## amorphous HfO2 with 6.7 OH/nm², reaction HfCl4 → HfCl4* (between the inhibitors) at a full inhibitor layer of pinacolborane (bound by HBpin + H* → BC6H12O2* + H2; 3.3 per nm²), less one molecule per cell,, slab cell with a surface area of 1.19 nm²
ωB97M-V//r2SCAN+rVV10 results
remark: not checked against measurements; one patch of a glass that a learned potential made
ΔEr for forming the adsorbed products from the non-interacting reactants: -2.15 eV